First-principles data

monoclinic ZrO2 (P21/c), substitutional carbon on the oxygen site, charge +3, spin 1/2, on the O site with 3 Zr at a mean 2.09 Å, about C1 symmetry, nucleus: Zr with 7 O at 2.09 to 2.23 Å, 2.92 Å from the atom with the most spin by HSE (remark: the isotropic part is numerically unsure by about 3 MHz; the isotropic part lacks core polarization) -> ⁹¹Zr Fermi contact term A_iso -8.17 MHz